DFT results

With the RPA on a reaction (on r²SCAN's orbitals, with some energies from r²SCAN), we obtain for TlPt2S3 (P-3m1) (remark: with the correction of another form of a product) an energy required to release solid sulfur (RPA) of 0.63 eV per S atom.
Calculations on Fe3Zn5 (Cmmm) with r²SCAN yield a magnetic moment per atom of 0.91 μB per atom.
With r²SCAN+DMFT at 600 K, paramagnetic, we obtain for Ca2CuN2Ni (Pmmm) a mass enhancement m*/m from DFT+DMFT of 1.32, a DMFT-calculated electronic heat capacity coefficient per f.u. of 6.1 mJ/(mol K²), a DMFT instantaneous local magnetic moment of 0.988 Bohr magnetons, a long-time μ_loc (DMFT) of 0.15 Bohr magnetons and a DMFT-calculated electronic gap of the paramagnet of 0.0 eV.
Calculations on S2Zr9(213) (I4_1/amd) with r²SCAN yield an E_surf of 1.70 J m-2.
With r²SCAN, we obtain for the (001) surface of Co2Ge (Pnma) an E_surf of 1.52 J m-2.
With r²SCAN, we obtain for Fe4Si2Y (Pnnm) a maximum atomic magnetic moment μ_max of 2.58 Bohr magnetons, a saturation magnetisation μ_0M_s of 1.07 T, a magnitude of the spin polarisation P at the Fermi energy of 24 % and a FM stabilisation energy against the most favourable competing order of 8 meV per magnetic atom.
With r²SCAN+rVV10, we obtain for chalcopyrite AlCuS2 (I-42d) a formation energy per atom of -0.97 eV/atom.
Calculations on zabuyelite (CLi2O3) (C2/c) with diffusion Monte Carlo on cohesion (with LDA's fixed nodes, against r²SCAN) yield a ΔE_coh (DMC − DFT) of -0.01 eV/atom.
Calculations on CuMgO7P2 (P-1) with r²SCAN+U yield a G of 64 GPa and a Young's modulus of 163 GPa.
With HSE06+D3, we obtain for InLiTe2 (I-42d) a magnetic moment per atom of 0.00 μB per atom.
With r²SCAN, we obtain for Sc2Th (R-3m) a magnetic moment per atom of 0.00 μB per atom.
Calculations on calcium ferrite-type Al2CaO4(100) (Pnma) with r²SCAN yield an E_surf of 1.45 J m-2.